Computed values

loss of one H atom from adsorbed (CH3)2NNH2 to the Mo(110) surface, leaving CH3N(CH2)NH2* and H*, at a CH2CHCHCH2 precoverage of 1.8 per nm², 1.12 nm² of surface per periodic cell / optB88-vdW//rev-vdW-DF2 (remark: the same calculation in rev-vdW-DF2 missed its lab check on clean surfaces' barriers; any barrier to entering the layer is left out) / energy of the transition state relative to the gas-phase reactant -1.02 eV
the reaction Rh(C2H4)2(Cp)* → Rh(C2H4)(Cp)* + C2H4* on Rh(111) precovered with 5.1 H per nm², 1.57 nm² cell / r2SCAN+rVV10//rev-vdW-DF2 (remark: the same calculation in rev-vdW-DF2 missed its lab check on clean surfaces' barriers; a lower path, on which other bonds change too, may exist; any barrier to entering the layer is left out; only an estimate, as no saddle converged; the slab's lower magnetic state isn't used) / energy of the transition state relative to the gas-phase reactant -0.42 eV
reaction Ru(C6H6)(chd)* → Ru(chd)* + C6H6* on Ru(0001) precovered with 1.3 chd per nm², 1.59 nm² cell, chd: 1,3-cyclohexadiene / optB88-vdW//rev-vdW-DF2 (remark: the same calculation in rev-vdW-DF2 missed its lab check on clean surfaces' barriers; the search may have missed a lower arrangement of the layer; the path may rise further; any barrier to entering the layer is left out; only an estimate, as no saddle converged) / energy of the transition state relative to the gas-phase reactant -0.26 eV